Q: What does r2SCAN+rVV10 give for SiH2I2 adsorbed on a full inhibitor layer of aniline (bound by aniline → C6H6N* + ½ H2; 5.4 per nm²), less one molecule per cell, on clean (111) surface of copper (1.48 nm² cell)?
A: The shortest distance from the molecule's Si to an inhibitor's H is 3.00 Å, the h(Si) of the precursor above the uppermost heavy atom of the unperturbed layer is 2.3 Å and the adsorbate net charge from Bader analysis is 0.00 e.